Calculated properties

DFT (r2SCAN) gives the (10-10) surface of HfSn2 (P6222) (ending in half a plane of Hf over 2 Sn) a directionally averaged tensile surface stress of 0.7 N/m.

DFT (r2SCAN) predicts that the W-vacancy pair (W_Mo–V_S) in 2H-moly disulfide (P63/mmc) has a lowest total energy found for defects 3.98 Å apart minus that of the nearest pair in the 0 charge state of -0.04 eV, a lowest total energy found for defects 4.61 Å apart minus that of the nearest pair in the 0 charge state of -0.03 eV and a lowest total energy found for defects 5.08 Å apart minus that of the nearest pair in the 0 charge state of -0.01 eV.

r2SCAN+U predicts that the (0001) surface plane of SrMn(CO3)2 (R-3) (terminated by half a plane of Mn, with CO3 beneath) has an offset of the empty surface band minimum below the bulk CBM of 1.64 eV and a directionally averaged tensile surface stress of -0.3 N/m.

hybrid DFT (HSE06) gives the (100) surface of SrAl4O7 (Pmn21) (ending in Al over 2 O, from the bulk band edges) an IP of 7.9 eV.

r2SCAN with HSE06 band edges gives K on Ba's site in Ba4Hf3O10 (I4/mmm) (site 4e at 0 0 0.3) an unpaired-spin count for q = +1 of 0.00, an unpaired-spin count for q = 0 of 1 and an unpaired-spin count for q = -1 of 0.00.

r2SCAN+rVV10 predicts that the (110) surface of sulvanite Cu3NbTe4 (P-43m) (ending in half a plane of Cu2Te2 over CuNbTe2, from the bulk band edges) has an EA of 3.6 eV.

hybrid DFT (HSE06) gives a chemically disordered alloy of Hf0.625Zr0.375O2 (P21/c) a computed band gap with SOC of 5.41 eV, a computed minimum vertical gap between the valence and conduction bands of 5.48 eV and a computed band-gap bowing of 0.40 eV.

hybrid DFT (HSE06) predicts that the (10-11) surface plane of ordered Ba0.5Sr0.5As (P-62m) (terminated by half a plane of Sr, with BaAs beneath, from the bulk band edges) has an EA of 2.2 eV.

DFT (r2SCAN) gives a neutral Ir vacancy in RuIrO4 (Cmmm) (Ir-rich) an energy of formation of 4.0 eV.

r2SCAN with HSE06 band edges gives interstitial Ta in 4H-SiC (P63mc) a ZPL energy for hole capture by the +1 charge state of 1.75 eV, a reorganisation energy λ for hole capture by a centre of charge +1 of 0.33 eV, a mean phonon energy ħω for hole capture at q = +1 of 90 meV, a lower bound on the electron–phonon coupling strength (Huang–Rhys S) for hole capture at defect charge +1 of 3.6, a classical barrier for nonradiative hole capture in charge state +1 of 1.56 eV and a PL peak position for radiative hole capture by the +1 charge state of 1.43 eV.

r2SCAN+rVV10 gives the (10-1) surface plane of Ba2SrSnSe4 (P2/m) (BaSnSe2-terminated, with Se beneath, from the bulk band edges) an IP of 4.7 eV.

r2SCAN with HSE06 band edges gives interstitial Li in CdSO4·H2O (P21/c) (in the growth that favours it most) (remark: further charges may be stable) a midgap formation energy of 0.70 eV.

r2SCAN+U gives the (001) surface of CrNbO4 (C2/m) (ending in 2 O over Cr, from the bulk band edges) an IP of 6.1 eV.

r2SCAN+rVV10 gives the (001) surface plane of YZrSb (I4/mmm) (Y-terminated, with Sb beneath) an outward shift δz of outer Y atoms with respect to mid-slab of -0.18 angstrom.

r2SCAN+rVV10 predicts that the (100) surface plane of Ba3Cd2As4 (C2/m) (As-terminated, with Cd beneath) has a γ_surf of 0.9 J/m².

r2SCAN with HSE06 band edges predicts that a vacancy on the Sr sublattice (V_Sr) in Sr4AlNbO8 (P21/c) (Wyckoff position 4e (0.36, 0.72, 0.79), at the chemical potential limit most favorable to the defect) (remark: further charges may be stable) has a midgap formation energy of 1.14 eV.

hybrid DFT (HSE06) predicts that the (100) surface plane of IrSiSe (P21/c) (Se-terminated, with Ir beneath, from the bulk band edges) has an EA of 4.2 eV.

r2SCAN+rVV10 predicts that the (110) surface plane of Ag2Ga2Te3S (C2) (Ag-terminated, with Te beneath, from the bulk band edges) has an IP of 5.2 eV.

r2SCAN with HSE06 band edges predicts that a P substitutional on Si (P_Si) in Ga4SiO8 (C2/m) (at the chemical potential limit most favorable to the defect) has a midgap formation energy of 0.55 eV.

DFT (r2SCAN) predicts that the (110) surface plane of Sm9Ga4 (I4/m) (Sm-terminated, with Sm and Ga beneath and, on the other side, Ga-terminated, with Sm and Sm beneath) has an average surface formation energy of 1.13 J/m² and a mean direction-averaged surface stress (tensile positive) of 1.2 N/m.

DFT (r2SCAN) predicts that a chemically disordered alloy of Ag0.625Cu0.375AlSe2 (I-42d) has an average volume per atom of 23 Å³/atom.

r2SCAN+rVV10 gives MnSeS (C2/m) a monolayer electron affinity χ of 5.28 eV, a monolayer total magnetic moment of 3 μB per formula unit, a layer thickness between outermost atomic planes of 2.93 angstrom, a basal spacing of the crystal of 5.93 angstrom and a closest atomic contact between neighboring layers of 3.63 angstrom.

DFT (r2SCAN) predicts that the (001) surface plane of ScIrGe (Pnma) (Sc-terminated, with Ge beneath) has an E_vac − EF of 3.1 eV.

hybrid DFT (HSE06) predicts that the (10-11) surface plane of NiSnF6 (R-3) (terminated by half a plane of Ni, with F beneath, from the bulk band edges) has an IP of 10.0 eV.